Computed values

* AgBiSnSe3 [C2/m]: r2SCAN+rVV10 average sound velocity v$_{m}$ 1.77 km/s, fastest elastic wave speed in any crystal direction 3.60 km/s, minimum acoustic velocity v$_{min}$ over all propagation directions 1.36 km/s, Z$_{ac}$ (polycrystalline) 24.7 MRayl, minimum lattice thermal conductivity at 300 K (Cahill model) 0.41 W m-1 K-1
* tetragonal BaMgHgAs$_{2}$ (barium magnesium mercury arsenide) [I$\bar{4}$m2, tetragonal]: r2SCAN+rVV10 average sound velocity v$_{m}$ 1.99 km/s, fastest elastic wave speed in any crystal direction 4.06 km/s, minimum acoustic velocity v$_{min}$ over all propagation directions 1.38 km/s, Z$_{ac}$ (polycrystalline) 22.9 MRayl, minimum lattice thermal conductivity at 300 K (Cahill model) 0.44 W m-1 K-1
* Rb5Au3S4 [C2]: DFT (PBEsol) average sound velocity v$_{m}$ 1.17 km/s, fastest elastic wave speed in any crystal direction 2.79 km/s, minimum acoustic velocity v$_{min}$ over all propagation directions 0.78 km/s, Z$_{ac}$ (polycrystalline) 9.8 MRayl, minimum lattice thermal conductivity at 300 K (Cahill model) 0.22 W m-1 K-1
* AcRu2Ga2 [I4/mmm]: DFT (r2SCAN) (remark: metallic, and in good metals electrons carry most of the heat) average sound velocity v$_{m}$ 1.78 km/s, fastest elastic wave speed in any crystal direction 4.15 km/s, minimum acoustic velocity v$_{min}$ over all propagation directions 1.28 km/s, Z$_{ac}$ (polycrystalline) 34.5 MRayl, minimum lattice thermal conductivity at 300 K (Cahill model) 0.50 W m-1 K-1
* trigonal KAu$_{3}$S$_{2}$ (potassium gold sulfide) [P$\bar{3}$m1, trigonal]: r2SCAN+rVV10 average sound velocity v$_{m}$ 1.06 km/s, fastest elastic wave speed in any crystal direction 2.09 km/s, minimum acoustic velocity v$_{min}$ over all propagation directions 0.76 km/s, Z$_{ac}$ (polycrystalline) 15.2 MRayl, minimum lattice thermal conductivity at 300 K (Cahill model) 0.25 W m-1 K-1
* rhombohedral rhodium(VI) fluoride [R$\bar{3}$, rhombohedral]: DFT (r2SCAN) average sound velocity v$_{m}$ 1.34 km/s, fastest elastic wave speed in any crystal direction 2.29 km/s, minimum acoustic velocity v$_{min}$ over all propagation directions 1.05 km/s, Z$_{ac}$ (polycrystalline) 7.6 MRayl, minimum lattice thermal conductivity at 300 K (Cahill model) 0.42 W m-1 K-1
* cubic NaIn$_{2}$AlF$_{6}$ (sodium indium aluminum fluoride) [Fm$\bar{3}$m, cubic]: DFT (PBEsol) average sound velocity v$_{m}$ 1.89 km/s, fastest elastic wave speed in any crystal direction 4.08 km/s, minimum acoustic velocity v$_{min}$ over all propagation directions 1.46 km/s, Z$_{ac}$ (polycrystalline) 17.6 MRayl, minimum lattice thermal conductivity at 300 K (Cahill model) 0.64 W m-1 K-1
* orthorhombic TiCu$_{3}$ intermetallic [Pmmn, orthorhombic]: DFT (r2SCAN) (remark: metallic, and in good metals electrons carry most of the heat) average sound velocity v$_{m}$ 3.02 km/s, fastest elastic wave speed in any crystal direction 6.10 km/s, minimum acoustic velocity v$_{min}$ over all propagation directions 2.23 km/s, Z$_{ac}$ (polycrystalline) 43.1 MRayl, minimum lattice thermal conductivity at 300 K (Cahill model) 0.98 W m-1 K-1
* tetragonal NaCuS (sodium copper sulfide) [P4/nmm, tetragonal]: r2SCAN+rVV10 average sound velocity v$_{m}$ 3.05 km/s, fastest elastic wave speed in any crystal direction 5.33 km/s, minimum acoustic velocity v$_{min}$ over all propagation directions 2.39 km/s, Z$_{ac}$ (polycrystalline) 20.0 MRayl, minimum lattice thermal conductivity at 300 K (Cahill model) 0.82 W m-1 K-1
* NaZnAs [P4/nmm]: r2SCAN+rVV10 average sound velocity v$_{m}$ 2.65 km/s, fastest elastic wave speed in any crystal direction 4.88 km/s, minimum acoustic velocity v$_{min}$ over all propagation directions 1.86 km/s, Z$_{ac}$ (polycrystalline) 19.2 MRayl, minimum lattice thermal conductivity at 300 K (Cahill model) 0.65 W m-1 K-1
* trigonal W$_{2}$KrTe$_{4}$ [P$\bar{3}$m1, trigonal]: r2SCAN+rVV10 average sound velocity v$_{m}$ 1.39 km/s, fastest elastic wave speed in any crystal direction 3.74 km/s, minimum acoustic velocity v$_{min}$ over all propagation directions 0.82 km/s, Z$_{ac}$ (polycrystalline) 21.1 MRayl, minimum lattice thermal conductivity at 300 K (Cahill model) 0.33 W m-1 K-1
* rhombohedral KZr$_{3}$Te$_{6}$ (potassium zirconium telluride) [R$\bar{3}$, rhombohedral]: DFT (r2SCAN) (remark: metallic, and in good metals electrons carry most of the heat) average sound velocity v$_{m}$ 1.58 km/s, fastest elastic wave speed in any crystal direction 3.58 km/s, minimum acoustic velocity v$_{min}$ over all propagation directions 1.05 km/s, Z$_{ac}$ (polycrystalline) 12.7 MRayl, minimum lattice thermal conductivity at 300 K (Cahill model) 0.28 W m-1 K-1
* tetragonal KGd$_{2}$N$_{2}$ (potassium gadolinium nitride) [I4/mmm, tetragonal]: DFT (r2SCAN) (remark: metallic, and in good metals electrons carry most of the heat) average sound velocity v$_{m}$ 2.23 km/s, fastest elastic wave speed in any crystal direction 5.53 km/s, minimum acoustic velocity v$_{min}$ over all propagation directions 1.64 km/s, Z$_{ac}$ (polycrystalline) 21.5 MRayl, minimum lattice thermal conductivity at 300 K (Cahill model) 0.56 W m-1 K-1
* RbCdSb [P-6m2]: r2SCAN+rVV10 average sound velocity v$_{m}$ 1.94 km/s, fastest elastic wave speed in any crystal direction 3.95 km/s, minimum acoustic velocity v$_{min}$ over all propagation directions 1.41 km/s, Z$_{ac}$ (polycrystalline) 14.9 MRayl, minimum lattice thermal conductivity at 300 K (Cahill model) 0.33 W m-1 K-1
* trigonal EuTiNb$_{2}$N$_{4}$ (europium titanium niobium nitride) [P$\bar{3}$m1, trigonal]: DFT (r2SCAN) (remark: metallic, and in good metals electrons carry most of the heat) average sound velocity v$_{m}$ 4.91 km/s, fastest elastic wave speed in any crystal direction 7.88 km/s, minimum acoustic velocity v$_{min}$ over all propagation directions 3.99 km/s, Z$_{ac}$ (polycrystalline) 61.7 MRayl, minimum lattice thermal conductivity at 300 K (Cahill model) 1.40 W m-1 K-1
* orthorhombic Na$_{2}$SrCuF$_{7}$ (sodium strontium copper fluoride) [Cmmm, orthorhombic]: DFT (r2SCAN) average sound velocity v$_{m}$ 3.21 km/s, fastest elastic wave speed in any crystal direction 6.34 km/s, minimum acoustic velocity v$_{min}$ over all propagation directions 2.64 km/s, Z$_{ac}$ (polycrystalline) 19.3 MRayl, minimum lattice thermal conductivity at 300 K (Cahill model) 0.96 W m-1 K-1